Within rev-vdW-DF2 on r2SCAN+rVV10 geometries, the reaction Zn-O + CH3OH → Zn-OCH3 + H-O of one molecule with one Zn-O bond in a-InGaZnO4 (lowest value found among bonds of this type) (remark: barely checked against measurements; a learned potential made the glass; probably about 0.2 eV too low, to judge by coupled cluster on molecules; the search is unsure in glasses with a metal; the molecule may have easier ways to react; a higher saddle may lie on the way) is found to have an energy of the transition state with respect to the separated reactants (free molecule and glass) of 1.19 eV.

Within DD-PBE0 on HSE06 geometries, an interstitial Cu atom next to substitutional S on the O site in monoclinic HfO2 (P2_1/c) (charge 0, spin 1/2, on the O site with 3 Hf at a mean 2.08 Å, about C1 symmetry, nucleus: Cu with 2 O at 1.98 to 2.31 Å, 1 S at 2.20 Å and 4 Hf at 2.65 to 2.84 Å, part of the defect and with the most spin) (remark: transition-metal guests' couplings missed their lab check; this charge is never the stable one) is found to have an isotropic hyperfine coupling constant a_iso for ⁶³Cu of 2094 MHz and a ⁶³Cu anisotropic hyperfine constant b (A∥ = a + 2b) of 43.5 MHz.

Sc on Sn's site in rutile SnO2 (P42/mnm) (net spin 1 μB at charge 0 and 0 μB at charge -1) was studied in HSE06 (remark: the carrier changes its orbital on the way; such barriers missed their lab check, and real ones can be far lower), where its E_b,n (classical, CC diagram, q = 0 before capture) equals 0.18 eV.

A C atom (bonded to 3 H and Pt; C-Pt 2.07 Å) of intact adsorbed Pt(MeCp)Me3 on bare GaN(10-10) (coverage 1.01 per nm²) was studied in HSE06 ΔSCF on r2SCAN+rVV10 geometries (remark: not checked against measurements; partly dissociated, with a bond stretched by over 18%; at best metastable, as a reacted form is lower), where its core-level C 1s binding-energy shift (relative to C bonded to 3 H and Pt in gaseous Pt(MeCp)Me3) equals 0.10 eV.

Within r2SCAN, an interstitial H atom next to an In vacancy defect in CuAu-type InGaAs2 (In and Ga in alternate (001) planes (the real alloy is mostly random), charge -1, Cs symmetry, local vibrational mode: the highest of 3, mainly a stretch of As-H) (remark: a nearby empty level may soften the modes too much) is found to have an anharmonic fundamental frequency in the independent-mode approximation of 2057 cm⁻¹, an anharmonic v = 0 → 2 transition wavenumber of 3999 cm⁻¹, a ν_anh(0→1) with D replacing H of 1488 cm⁻¹, a hydrogen-to-deuterium ratio of anharmonic vibrational wavenumbers of 1.383 and a relative anharmonic correction to the harmonic frequency of -5.1 %.

Within HSE06, substitutional Tc on the Ti site in rutile TiO2 (P4_2/mnm) (charge +2, spin 1/2, about C2 symmetry, nucleus: Tc with 6 O at 1.74 to 2.12 Å, part of the defect and with the most spin) (remark: not checked against measurements) is found to have a C_Q(⁹⁹Tc) of -63.5 MHz and a η_Q of 0.20.

Within ωB97M-V/SMD//B3LYP-D4 with no outer waters, aqueous [Mn(C2HO4)(H2O)4]⁺ (octahedral, sextet, ligand bound by 2 carboxyl O, protonated at carboxyl O; ligand, in any protonation state: oxalate) is found to have an intrinsic atomic orbital (IAO) charge of the Mn atom of 1.47 e, an intrinsic atomic orbital charge on the oxalate ligand of -0.82 e, an average net charge per water ligand from IAO population analysis of 0.09 e, a highest IAO charge on any H atom of 0.442 e and a spin population at the Mn center of 4.80.

Within r2SCAN on r2SCAN+rVV10 geometries, an O atom (bonded to C, and to Ga of the surface) of intact adsorbed HCOOH on pristine GaAs(110) (coverage = 0.74/nm2) is found to have a Bader atomic charge q(O) in the electronic ground state of -1.25 e.

the aqueous equilibrium [Ce(C2H5NO2)(OH)(H2O)5]³⁺ + C2H4NO2⁻ ⇌ [Ce(C2H5NO2)2(OH)2(H2O)4]²⁺ (ligand, in any protonation state: glycinate) was studied in LC-ωPBE-D3(BJ)/SMD//B3LYP-D4 with no outer waters (remark: the same calculation in ωB97M-V/SMD missed its lab check; the method's mean absolute error on like measurements is 10.4 log units), where its log10 of the stability constant at 25 °C equals 13.0.

An In atom (bonded to 6 O at 2.04 to 2.30 Å) in amorphous In-Ga-Zn oxide (In:Ga:Zn = 2:1:2) (defect-free, quenched sample 5) was studied in HSE06 on r2SCAN geometries (remark: such values missed their lab check, which had only other elements; a learned potential made the glass), where its indium-115 quadrupolar coupling C_Q equals -154 MHz.

An interstitial H atom next to substitutional Zr on the Si site in alpha-quartz SiO2 (total magnetization (μB): 1 for q = 0, 0 for q = -1, metastable minimum for q = 0) was studied in HSE06 (remark: one charge is never the lowest (negative U); the carrier moves to other atoms on the way, and a lower barrier may exist; one vibration describes it poorly; such barriers missed their lab check, and real ones can be far lower), where its classical thermal barrier for hole capture from the 1D configuration-coordinate model, starting charge state -1 equals 1.28 eV and its E_b (Marcus), hole capture, q = -1 equals 0.17 eV.

Within HSE06, substitutional N on the O site next to substitutional Ge on the Al site in corundum (Al2O3) (charge +1, spin 1/2, about C1 symmetry, nucleus: N with 1 Ge at 1.85 Å and 3 Al at 1.92 to 2.10 Å, part of the defect and with the most spin) is found to have an a_iso(¹⁴N) of 22.7 MHz, a nitrogen-14 anisotropic hyperfine parameter (A∥ − a)/2 of 38.8 MHz, a ¹⁴N quadrupole coupling constant e²qQ/h of 5.35 MHz, a η_Q of 0.60, a Voronoi spin population of the atom of 0.814 electrons and a N_s↑ − N_s↓ in the atom's PAW sphere of 0.019 electrons.

the reaction Al(CH3CH(CH2)CH3)2* → Al(CH3CH(CH2)CH3)* + CH3CH(CH2)CH3* on Al/Cu-terminated θ-CuAl2(101) was studied in RPBE//rev-vdW-DF2 (remark: this method puts whole depositions too far uphill), where its Δ_rE for separately adsorbed species equals -0.27 eV.

Within harmonic transition-state theory on r2SCAN+rVV10//rev-vdW-DF2, the reaction Ru(C2H5)Cp(CO)2* → RuCp(CO)2* + C2H5* on Ru(0001) precovered with 5.0 O per nm² (1.59 nm² cell) (remark: the same calculation in rev-vdW-DF2 missed its lab check on clean surfaces' barriers; the barrier may be too high, as the path starts above the reactants' lowest state; may be too fast, as any rise to the separated fragments isn't counted) is found to have a log10(k_1/s⁻¹), forward step, T = 200 °C of 6.0, a log10(k_1/s⁻¹), forward step, T = 300 °C of 7.2 and a log10(k_1/s⁻¹), forward step, T = 400 °C of 8.1.

AlH(CH3)2Cl(ads) → Al(CH3)2Cl(ads) + H(ads) on Al-terminated NiAl(100) was studied in harmonic transition-state theory on RPBE//rev-vdW-DF2 (remark: a bond is so stretched that an adsorbate may be little more than its pieces), where its log10(k_1/s⁻¹), forward step, T = 200 °C equals 6.6, its log10(k_1/s⁻¹), forward step, T = 300 °C equals 7.7 and its log10(k_1/s⁻¹), forward step, T = 400 °C equals 8.6.

perovskite SrTiO3 with 5 Sn for Ti in 8 formula units (one quasi-random cell, stress-free, space group P1, pseudocubic axes a ≤ b ≤ c) was studied in r2SCAN+rVV10 (remark: this method missed its lab check; the cell is polar, so this may be a frozen ferroelectric's response; its symmetry isn't settled; omits the quantum motion that keeps real SrTiO3 non-polar), where its fraction of the a-axis ionic permittivity due to the soft mode equals 0.19 and its soft-mode share of the c-axis lattice permittivity equals 0.14.